Calculated properties

Q: What does ωB97M-V//r²SCAN+rVV10 with a CCSD(T) cluster correction give for the etch step (*Si)3SiF + H2O(g) + H2O(g) → (*Si)3Si(OH) + HF(g) + H2O(g) (H2O replacing F, with a second H2O as the proton's relay) on F-terminated Si(111) with one F per top-layer Si atom (surface area of 1.15 nm² per cell) (remark: not checked against measurements)?
A: The joint adsorption energy of both molecules prior to reaction, with negative values for bound states is -0.60 eV, the ΔE_rxn (separated reactants → separated products) is 0.24 eV, the final-state energy before desorption, relative to the separated reactants is -0.54 eV and the E_des,total (both gaseous products) is 0.79 eV.